Relaxed structures from a DFT study of interstitial Ni at the Ga core of the 90° Shockley partial in GaP (F-43m)

They can include metastable forms and reference structures, such as a clean host or a free molecule. Learned potentials proposed many of the starting structures, and made any amorphous part.

The defect in the dipole's cell (Ga288NiP288, charge +1, net moment 1 μB), relaxed in r2SCAN:
577
Lattice="18.8726 -18.9398 0.0166 21.1277 18.9398 -0.0294 0 0 15.4207" pbc="T T T"
Ga 17.305 -12.221 0.009
P 10.559 -9.85 0.021
P 17.279 -9.855 0.007
P 23.924 -9.848 0.004
Ga 19.51 -9.07 0.006
P 19.551 -6.706 0.007
P 26.161 -6.723 0.004
Ga 28.376 -5.966 0.022
Ga 8.261 -5.875 0.008
Ga 21.779 -5.916 0.004
P 21.904 -3.55 0.002
P 28.439 -3.598 0.017
P 8.162 -3.516 0.005
Ga 17.517 -2.755 -0.001
Ga 24.133 -2.755 -0.005
P 3.258 -0.404 0.035
P 17.832 -0.404 0.014
Ga 1.019 0.401 -0.002
Ga 7.568 0.4 0.013
Ga 20.067 0.406 -0.007
P 34.076 2.716 0.002
P 20.34 2.761 -0.001
Ga 16.016 3.611 0
Ga 22.581 3.564 -0.005
Ga 36.302 3.565 -0.014
P 22.686 5.924 -0.001
P 29.432 5.87 0.034
P 16.078 5.951 0.007
Ga 18.283 6.722 -0.001
Ga 24.925 6.706 0.002
Ga 31.676 6.694 0.001
P 11.669 9.049 -0.01
P 18.296 9.074 0.003
P 24.956 9.073 -0.002
Ga 13.878 9.811 0.027
Ga 20.505 9.867 -0.006
Ga 27.191 9.867 0.008
P 20.459 12.226 -0.011
P 27.162 12.237 -0.009
Ga 16.046 12.944 -0.007
Ga 22.673 13.018 -0.015
Ga 18.115 16.15 -0.024
Ga 29.415 3.48 0.089
P 13.85 12.157 0.069
Ga 30.657 -2.895 0.225
Ga 13.415 0.589 0.212
P 31.258 -0.601 0.749
Ga 11.175 0.599 1.222
P 33.324 -0.6 1.641
P 11.827 -3.459 1.735
P 10.566 2.826 1.805
P 16.318 -16.17 1.932
Ga 18.535 -15.368 1.935
P 18.427 -13.011 1.934
P 25.045 -12.999 1.919
Ga 13.914 -12.253 1.938
Ga 20.643 -12.221 1.931
P 13.914 -9.868 1.932
P 20.614 -9.862 1.931
P 27.22 -9.87 1.919
Ga 16.159 -9.07 1.937
Ga 22.829 -9.072 1.932
Ga 29.44 -9.145 1.93
P 29.431 -6.81 1.937
P 16.204 -6.697 1.941
P 22.861 -6.714 1.93
P 9.457 -6.611 1.935
Ga 18.452 -5.914 1.936
Ga 25.077 -5.94 1.928
Ga 11.73 -5.841 1.865
P 25.171 -3.577 1.923
P 4.777 -3.538 1.931
P 18.582 -3.549 1.94
Ga 33.746 -2.923 1.932
Ga 27.382 -2.823 1.938
Ga 6.994 -2.697 1.942
Ga 14.162 -2.706 1.893
Ga 20.83 -2.749 1.927
P 27.708 -0.462 1.868
P 21.15 -0.395 1.911
Ga 4.372 0.419 1.942
Ga 23.414 0.408 1.859
Ga 37.744 0.412 1.89
P 4.063 2.773 1.916
P 17.044 2.763 1.931
P 23.702 2.761 1.912
Ga 32.835 3.438 1.931
Ga 25.981 3.527 1.92
Ga 6.244 3.591 1.882
Ga 19.262 3.558 1.93
Ga 12.725 3.677 1.888
P 32.793 5.842 1.918
P 19.363 5.918 1.929
P 26.058 5.902 1.924
P 12.767 5.999 1.923
Ga 8.37 6.732 1.875
Ga 14.984 6.718 1.933
Ga 21.583 6.716 1.927
P 21.613 9.079 1.925
P 28.337 9.076 1.937
Ga 17.188 9.844 1.932
Ga 23.838 9.872 1.924
P 17.146 12.197 1.931
P 23.805 12.236 1.917
Ga 19.342 13.002 1.919
Ga 26.031 13.042 1.918
P 19.223 15.361 1.904
Ga 21.413 16.169 1.899
P 21.096 18.531 1.9
Ga 9.44 -9.017 1.954
Ga 31.626 -6.06 2.04
P 14.61 -0.378 1.994
P 6.641 -0.342 2.019
Ga 16.824 0.403 1.965
Ga 28.312 6.682 1.965
P 14.985 9.059 1.95
P 30.489 2.658 2.067
P 31.584 -3.72 2.173
Ga 29.859 0.367 2.378
P 11.3 -0.367 3.46
Ga 26.603 0.386 3.747
Ga 34.292 0.388 3.714
Ga 9.505 3.643 3.745
Ga 26.118 -9.117 3.849
P 12.827 -6.638 3.834
Ga 24.124 -2.767 3.847
Ga 11.032 -2.706 3.766
P 24.397 -0.409 3.821
P 36.587 -0.415 3.757
Ga 1.057 0.405 3.838
P 34.047 2.739 3.836
P 13.748 2.791 3.818
P 7.314 2.863 3.838
Ga 22.596 3.562 3.844
Ga 36.296 3.553 3.823
P 22.701 5.929 3.849
P 9.471 5.979 3.797
Ga 11.675 6.74 3.849
Ga 24.942 6.722 3.85
P 24.983 9.1 3.848
P 20.453 12.217 3.846
P 27.233 12.321 3.844
Ga 22.665 13.011 3.842
P 22.537 15.371 3.83
Ga 18.115 16.169 3.824
P 19.644 -16.174 3.861
Ga 21.844 -15.368 3.862
P 15.068 -13.024 3.861
P 21.743 -13.016 3.86
Ga 17.302 -12.229 3.86
Ga 23.949 -12.233 3.853
P 10.561 -9.859 3.872
P 17.281 -9.864 3.86
P 23.911 -9.882 3.856
Ga 19.511 -9.076 3.859
Ga 12.8 -9.032 3.853
P 26.119 -6.777 3.856
P 19.553 -6.713 3.859
Ga 28.338 -6.092 3.863
Ga 15.094 -5.877 3.867
Ga 21.778 -5.919 3.856
Ga 8.363 -5.738 3.874
P 28.33 -3.771 3.852
P 21.9 -3.557 3.852
P 34.833 -3.623 3.876
P 15.196 -3.505 3.876
P 8.289 -3.266 3.861
Ga 3.613 -2.762 3.859
Ga 17.488 -2.739 3.866
P 3.288 -0.402 3.857
P 17.829 -0.39 3.917
Ga 13.536 0.434 3.914
Ga 20.089 0.406 3.867
P 27.077 2.717 3.872
P 20.354 2.763 3.853
Ga 15.967 3.556 3.855
P 16.049 5.912 3.862
P 29.427 5.864 3.918
Ga 18.263 6.697 3.856
Ga 31.679 6.681 3.854
P 11.664 9.073 3.858
P 18.285 9.054 3.856
Ga 13.885 9.799 3.886
Ga 20.495 9.856 3.852
Ga 27.225 9.921 3.857
P 13.866 12.136 3.926
Ga 16.045 12.959 3.865
Ni 9.219 -1.198 4.012
Ga 7.61 0.557 4.001
Ga 29.401 3.473 3.985
Ga 30.444 -2.924 4.103
P 29.877 -0.615 4.645
Ga 10.109 0.552 5.346
P 27.803 -0.606 5.513
P 33.415 -0.466 5.689
Ga 37.718 0.402 5.696
P 10.518 2.826 5.684
Ga 8.375 6.726 5.739
P 21.106 18.54 5.729
P 16.298 -16.176 5.782
Ga 18.523 -15.378 5.787
P 18.418 -13.018 5.79
P 25.045 -12.992 5.789
Ga 13.948 -12.215 5.789
Ga 20.637 -12.229 5.789
P 20.607 -9.869 5.788
P 27.223 -9.87 5.775
P 13.93 -9.843 5.779
Ga 16.172 -9.062 5.786
Ga 22.822 -9.081 5.781
Ga 29.436 -9.123 5.803
Ga 9.441 -9.023 5.796
P 29.43 -6.786 5.811
P 16.216 -6.696 5.783
P 22.849 -6.725 5.785
P 9.46 -6.617 5.8
Ga 25.064 -5.966 5.783
Ga 18.46 -5.914 5.785
Ga 11.732 -5.848 5.791
P 4.77 -3.55 5.788
P 18.592 -3.554 5.783
P 25.137 -3.612 5.783
P 11.823 -3.458 5.827
Ga 27.344 -2.915 5.762
Ga 20.837 -2.753 5.781
Ga 33.727 -2.832 5.788
Ga 6.977 -2.695 5.799
Ga 14.13 -2.684 5.841
P 21.159 -0.4 5.787
Ga 4.281 0.42 5.809
Ga 16.686 0.409 5.837
Ga 23.39 0.419 5.767
P 4.064 2.779 5.775
P 17.028 2.76 5.787
P 23.686 2.77 5.779
Ga 19.258 3.549 5.778
Ga 32.918 3.545 5.803
Ga 6.25 3.601 5.79
Ga 12.742 3.58 5.764
Ga 25.949 3.555 5.774
P 12.749 5.93 5.769
P 19.36 5.913 5.781
P 26.047 5.922 5.784
P 32.842 5.913 5.78
Ga 14.965 6.691 5.793
Ga 21.583 6.709 5.776
Ga 28.299 6.706 5.818
P 14.977 9.039 5.81
P 21.613 9.072 5.777
P 28.332 9.092 5.791
Ga 17.185 9.826 5.784
Ga 23.838 9.864 5.775
P 17.151 12.179 5.782
P 23.803 12.229 5.767
Ga 19.342 13.005 5.771
Ga 26.028 13.032 5.767
P 19.223 15.369 5.756
Ga 21.416 16.176 5.757
Ga 31.635 -6.048 5.866
P 31.602 -3.706 5.95
P 6.489 -0.361 5.861
P 30.684 2.705 5.926
P 14.377 -0.325 5.956
Ga 31.28 0.409 6.231
P 9.789 -0.391 7.487
Ga 10.406 -2.691 7.631
P 24.55 -0.407 7.632
Ga 26.854 0.39 7.583
Ga 34.528 0.374 7.569
Ga 9.494 3.63 7.648
P 19.639 -16.174 7.715
Ga 21.842 -15.372 7.72
P 15.072 -13.012 7.72
P 21.748 -13.012 7.715
Ga 17.305 -12.221 7.72
Ga 23.947 -12.196 7.707
P 10.56 -9.851 7.729
P 17.279 -9.855 7.718
P 23.924 -9.846 7.708
Ga 12.808 -9.059 7.714
Ga 19.51 -9.07 7.717
Ga 26.14 -9.077 7.702
P 12.856 -6.684 7.701
P 19.55 -6.706 7.718
P 26.161 -6.722 7.712
Ga 28.376 -5.966 7.732
Ga 8.263 -5.876 7.728
Ga 15.115 -5.905 7.715
Ga 21.779 -5.916 7.714
P 21.904 -3.55 7.713
P 28.438 -3.597 7.726
P 34.826 -3.648 7.702
P 8.17 -3.515 7.716
P 15.256 -3.543 7.723
Ga 3.636 -2.752 7.727
Ga 17.52 -2.755 7.718
Ga 24.133 -2.755 7.704
P 17.838 -0.405 7.713
P 36.731 -0.422 7.655
Ga 1.042 0.403 7.715
Ga 20.071 0.407 7.696
P 27.113 2.737 7.676
P 34.076 2.717 7.712
P 7.334 2.786 7.704
P 20.342 2.761 7.709
P 13.82 2.884 7.714
Ga 16.014 3.61 7.716
Ga 22.582 3.565 7.705
Ga 36.303 3.565 7.696
P 22.687 5.925 7.709
P 29.432 5.87 7.742
P 9.467 5.967 7.662
P 16.077 5.95 7.72
Ga 11.677 6.714 7.696
Ga 18.283 6.723 7.711
Ga 24.926 6.707 7.713
Ga 31.677 6.693 7.708
P 11.669 9.05 7.702
P 18.297 9.074 7.714
P 24.957 9.074 7.708
Ga 13.878 9.811 7.739
Ga 20.506 9.868 7.705
Ga 27.192 9.868 7.719
P 20.462 12.229 7.7
P 27.164 12.239 7.702
Ga 16.046 12.944 7.704
Ga 22.676 13.021 7.696
P 22.552 15.382 7.688
Ga 18.116 16.15 7.687
P 3.295 -0.395 7.764
Ga 7.578 0.415 7.776
Ga 29.415 3.48 7.798
P 13.85 12.157 7.78
Ga 30.657 -2.895 7.934
Ga 13.392 0.588 7.967
P 31.257 -0.6 8.458
Ga 11.184 0.593 9.069
P 33.322 -0.6 9.35
P 11.781 -3.437 9.504
P 16.32 -16.169 9.641
Ga 18.538 -15.368 9.645
P 18.428 -13.011 9.644
P 25.04 -12.978 9.624
Ga 13.914 -12.254 9.65
Ga 20.645 -12.222 9.643
P 13.914 -9.869 9.647
P 20.615 -9.863 9.641
P 27.22 -9.863 9.626
Ga 16.159 -9.071 9.649
Ga 22.83 -9.073 9.639
Ga 29.44 -9.141 9.641
P 29.431 -6.807 9.647
P 22.862 -6.714 9.639
P 9.452 -6.628 9.648
Ga 18.452 -5.915 9.648
Ga 25.077 -5.94 9.637
Ga 11.715 -5.824 9.589
P 25.171 -3.577 9.633
Ga 33.745 -2.922 9.642
Ga 27.383 -2.823 9.647
Ga 14.137 -2.7 9.62
Ga 20.832 -2.749 9.639
P 27.706 -0.462 9.578
P 21.151 -0.395 9.618
Ga 23.415 0.407 9.568
Ga 37.746 0.413 9.597
P 4.067 2.767 9.628
P 10.562 2.837 9.552
P 17.05 2.761 9.642
P 23.702 2.76 9.622
Ga 32.835 3.438 9.64
Ga 25.981 3.526 9.629
Ga 6.232 3.619 9.609
Ga 19.264 3.558 9.64
Ga 12.725 3.678 9.618
P 32.792 5.843 9.628
P 19.364 5.918 9.639
P 26.057 5.9 9.634
P 12.769 6.001 9.64
Ga 8.368 6.74 9.587
Ga 14.985 6.719 9.648
Ga 21.584 6.718 9.637
P 21.614 9.081 9.635
P 28.335 9.07 9.647
Ga 17.19 9.845 9.643
Ga 23.84 9.875 9.634
P 17.147 12.198 9.641
P 23.809 12.241 9.627
Ga 19.343 13.002 9.629
Ga 26.037 13.047 9.632
P 19.224 15.361 9.615
Ga 21.414 16.17 9.613
P 21.099 18.531 9.606
Ga 9.44 -9.026 9.661
P 16.205 -6.698 9.655
P 4.818 -3.527 9.654
P 18.586 -3.549 9.655
Ga 7.052 -2.685 9.686
P 14.649 -0.385 9.697
Ga 4.431 0.412 9.684
Ga 16.846 0.398 9.667
Ga 28.311 6.678 9.675
P 14.987 9.06 9.662
Ga 31.626 -6.058 9.75
P 6.716 -0.33 9.805
P 30.489 2.658 9.776
P 31.583 -3.719 9.883
Ga 29.857 0.367 10.087
P 11.338 -0.359 11.264
Ga 34.29 0.389 11.422
P 12.819 -6.635 11.547
Ga 10.757 -2.651 11.482
P 24.395 -0.409 11.533
P 36.584 -0.414 11.463
Ga 1.057 0.406 11.543
Ga 26.601 0.386 11.458
P 34.046 2.739 11.546
P 13.752 2.765 11.529
P 7.282 2.891 11.547
Ga 36.296 3.552 11.533
Ga 9.476 3.666 11.488
P 9.468 6 11.508
P 22.543 15.371 11.539
Ga 18.113 16.17 11.533
P 19.644 -16.173 11.571
Ga 21.847 -15.374 11.575
P 15.069 -13.025 11.571
P 21.744 -13.019 11.57
Ga 17.303 -12.229 11.57
Ga 23.946 -12.226 11.566
P 10.56 -9.863 11.582
P 17.282 -9.865 11.57
P 23.91 -9.876 11.567
Ga 19.512 -9.076 11.569
Ga 26.118 -9.114 11.558
Ga 12.796 -9.029 11.565
P 26.119 -6.774 11.566
P 19.555 -6.714 11.569
Ga 28.338 -6.09 11.574
Ga 15.087 -5.876 11.578
Ga 21.78 -5.92 11.567
Ga 8.336 -5.771 11.581
P 28.33 -3.769 11.562
P 21.903 -3.558 11.563
P 34.832 -3.622 11.586
P 15.188 -3.506 11.588
P 8.356 -3.356 11.58
Ga 3.624 -2.763 11.569
Ga 24.126 -2.768 11.558
Ga 17.482 -2.739 11.577
P 3.283 -0.405 11.562
P 17.841 -0.392 11.626
Ga 13.547 0.388 11.609
Ga 20.095 0.404 11.577
P 27.076 2.716 11.582
P 20.355 2.761 11.562
Ga 15.96 3.547 11.563
Ga 22.596 3.56 11.554
P 16.05 5.906 11.572
P 22.699 5.926 11.559
P 29.426 5.861 11.628
Ga 11.674 6.747 11.564
Ga 18.262 6.695 11.565
Ga 24.939 6.716 11.56
Ga 31.678 6.679 11.565
P 11.666 9.08 11.569
P 18.286 9.053 11.566
P 24.977 9.092 11.558
Ga 13.886 9.803 11.597
Ga 20.495 9.855 11.562
Ga 27.217 9.904 11.567
P 13.867 12.139 11.636
P 20.454 12.216 11.556
P 27.218 12.294 11.554
Ga 16.046 12.96 11.575
Ga 22.666 13.011 11.552
Ga 29.4 3.472 11.695
Ga 30.444 -2.922 11.813
Ga 7.723 0.584 11.793
P 29.877 -0.614 12.356
Ga 9.938 0.578 12.866
P 27.803 -0.606 13.224
P 33.416 -0.465 13.399
Ga 37.712 0.402 13.402
P 10.524 2.82 13.39
Ga 8.37 6.737 13.449
P 21.096 18.539 13.43
P 16.296 -16.177 13.492
Ga 18.522 -15.378 13.496
P 18.419 -13.018 13.5
P 25.039 -12.979 13.505
Ga 13.948 -12.217 13.498
Ga 20.638 -12.229 13.498
P 20.608 -9.869 13.499
P 27.221 -9.861 13.487
P 13.931 -9.845 13.486
Ga 16.172 -9.062 13.495
Ga 22.823 -9.082 13.495
Ga 29.436 -9.119 13.514
Ga 9.44 -9.029 13.509
P 29.43 -6.783 13.522
P 16.216 -6.697 13.491
P 22.85 -6.726 13.497
P 9.45 -6.633 13.506
Ga 25.065 -5.966 13.495
Ga 18.46 -5.914 13.495
Ga 11.709 -5.823 13.491
P 4.791 -3.554 13.489
P 18.595 -3.554 13.49
P 25.138 -3.612 13.494
P 11.763 -3.43 13.492
Ga 27.345 -2.915 13.473
Ga 20.839 -2.753 13.491
Ga 33.727 -2.831 13.498
Ga 7.009 -2.698 13.482
Ga 14.091 -2.683 13.535
P 6.466 -0.383 13.538
P 21.157 -0.4 13.502
Ga 4.277 0.403 13.515
Ga 16.702 0.405 13.546
Ga 23.388 0.418 13.48
P 4.06 2.77 13.488
P 17.032 2.758 13.495
P 23.684 2.769 13.491
Ga 19.259 3.548 13.487
Ga 32.917 3.546 13.513
Ga 6.237 3.616 13.491
Ga 12.727 3.578 13.458
Ga 25.948 3.553 13.485
P 12.755 5.931 13.475
P 19.361 5.912 13.491
P 26.046 5.919 13.495
P 32.841 5.914 13.491
Ga 14.966 6.694 13.5
Ga 21.583 6.708 13.486
Ga 28.297 6.702 13.529
P 14.979 9.041 13.52
P 21.612 9.071 13.487
P 28.33 9.085 13.502
Ga 17.186 9.828 13.494
Ga 23.837 9.861 13.485
P 17.151 12.179 13.492
P 23.8 12.226 13.478
Ga 19.341 13.005 13.481
Ga 26.025 13.027 13.475
P 19.22 15.368 13.464
Ga 21.412 16.175 13.461
Ga 31.635 -6.046 13.576
P 30.683 2.705 13.637
P 31.601 -3.704 13.66
P 14.411 -0.333 13.654
Ga 31.281 0.409 13.941
P 9.772 -0.377 15.069
Ga 10.387 -2.665 15.318
P 24.55 -0.407 15.344
Ga 26.854 0.39 15.294
Ga 34.529 0.374 15.281
Ga 9.493 3.634 15.324
P 19.634 -16.174 15.426
Ga 21.837 -15.371 15.424
P 15.072 -13.013 15.43
P 21.747 -13.012 15.426
Ga 23.946 -12.199 15.424
Ga 12.807 -9.058 15.416
Ga 26.139 -9.077 15.416
P 12.855 -6.683 15.39
Ga 15.113 -5.904 15.421
P 34.826 -3.648 15.412
P 15.253 -3.542 15.409
Ga 3.626 -2.758 15.417
P 36.732 -0.421 15.366
P 27.113 2.737 15.387
P 7.335 2.777 15.393
P 13.823 2.888 15.41
P 9.464 5.97 15.369
Ga 11.675 6.713 15.397
P 22.544 15.377 15.39
